Calculations on the reaction [C4H10O3P]H* + MoCl5 → [C4H10O3P]MoCl4* + HCl at a full inhibitor layer of butylphosphonic acid (bound by BuPO3H2 + OH* → PC4H10O3* + H2O; 3.3 per nm²) on amorphous HfO₂ film surface with an areal OH density of 6.7/nm² (1.19 nm² cell) with optB88-vdW//r2SCAN+rVV10 (remark: not checked against measurements; an unconfirmed saddle; one patch of a glass that a learned potential made) yield a ΔE_TS (vs. separated reactants) of 0.08 eV and an activation barrier relative to the adsorbed state of 0.84 eV.
Calculations on the reaction [C6H17N2Si]* + Ru(chd)(CO)3 → [C6H17N2Si]Ru(chd)(CO)2* + CO (Ru(chd)(CO)3 = tricarbonyl(1,3-cyclohexadiene)ruthenium) at a full inhibitor layer of bis(dimethylamino)dimethylsilane (bound by SiMe2(NMe2)2 → SiC6H17N2* + ½ H2; 1.9 per nm²) on clean Ru(0001) (1.57 nm² cell) with optB88-vdW//r2SCAN+rVV10 (remark: not checked against measurements; a spectator ligand has slipped on or left its metal; from a constrained structure, not a true saddle; the true top may be higher) yield a ΔE_TS (vs. separated reactants) of 1.19 eV and an activation barrier relative to the adsorbed state of 1.90 eV.
With rev-vdW-DF2 on r2SCAN+rVV10 geometries, we obtain for the reaction Si-N + HF → Si-F + H-N of one molecule with one Si-N bond in Si₃N₄ (amorphous) (lowest found in a search over such bonds) (remark: barely checked against measurements; a learned potential made the glass; probably about 0.2 eV too low, to judge by coupled cluster on molecules; the molecule may have easier ways to react; the attacked bond doesn't fully break) an E(TS) − E(free molecule) − E(empty glass) of -0.23 eV.
Calculations on the reaction O-H* + SiCl4 → O-SiCl3* + HCl on amorphous SiO₂ film surface with an areal OH density of 4.1/nm² (1.45 nm² cell) with r2SCAN+rVV10 (remark: this method missed its lab check on barriers; one patch of a glass that a learned potential made; the slab has a lower form) yield a ΔE_TS (vs. separated reactants) of 0.51 eV.
With optB88-vdW//r2SCAN+rVV10, we obtain for the reaction O-H* + Mo(NtBu)2(NMe2)2 → O-Mo(NtBu)2(NMe2)* + HNMe2 (Mo(NtBu)2(NMe2)2 = bis(tert-butylimido)bis(dimethylamido)molybdenum) at a full inhibitor layer of bis(dimethylamino)dimethylsilane (bound by SiMe2(NMe2)2 + H* → SiC4H12N* + C2H7N; 1.8 per nm²) on amorphous Al₂O₃ film surface with an areal OH density of 7.2/nm² (1.11 nm² cell) (remark: not checked against measurements; an unconfirmed saddle; one patch of a glass that a learned potential made; the slab has a lower form) a ΔE_TS (vs. separated reactants) of 0.28 eV and a shift of the transition-state energy by the inhibitor, inhibited less uninhibited surface, each at its best site of 1.56 eV.
Calculations on the reaction HfCp(NMe2)3 → Hf(C5H5)(NMe2)2* + NMe2* (HfCp(NMe2)3 = (cyclopentadienyl)tris(dimethylamido)hafnium) at a full inhibitor layer of 3-hexyne (bound by hexyne → C6H9* + ½ H2; 2.7 per nm²) on bare Cu(111) (1.48 nm² cell) with rev-vdW-DF2//r2SCAN+rVV10 (remark: not checked against measurements; from a constrained structure, not a true saddle) yield a ΔE_TS (vs. separated reactants) of 2.31 eV, an activation barrier relative to the adsorbed state of 3.04 eV and a shift of the transition-state energy by the inhibitor, inhibited less uninhibited surface, each at its best site of 2.51 eV.
With HSE06-D3(BJ)//r2SCAN+rVV10, we obtain for the reaction Hf(NMe2)4 → Hf(NMe2)3* + NMe2* (Hf(NMe2)4 = tetrakis(dimethylamido)hafnium) at a full inhibitor layer of acetylacetone (enol) (bound by Hacac + OH* → C5H7O2* + H2O; 2.8 per nm²) on Cu₂O(100) model of the Cu native oxide, with 5.6 bridging OH sites per nm² (1.43 nm² cell) (remark: not checked against measurements; a higher saddle may lie on the way; an unconfirmed saddle) a ΔE_TS (vs. separated reactants) of 2.94 eV and an activation barrier relative to the adsorbed state of 3.59 eV.
Calculations on the reaction Hf(NEtMe)4 → C12H31HfN4* + H* (by C-H scission; Hf(NEtMe)4 = tetrakis(ethylmethylamido)hafnium) at a full inhibitor layer of pyridine (bound by pyridine → C5H4N* + ½ H2; 4.7 per nm²), less one molecule per cell, on clean W(110) (1.48 nm² cell) with r2SCAN+rVV10 (remark: not checked against measurements; the inhibitors move aside, over an unknown barrier) yield a ΔE_TS (vs. separated reactants) of 0.43 eV, an activation barrier relative to the adsorbed state of 1.57 eV, a shift of the transition-state energy by the inhibitor, inhibited less uninhibited surface, each at its best site of 3.84 eV and an energy of the adsorbed products relative to the separated reactants of -0.68 eV.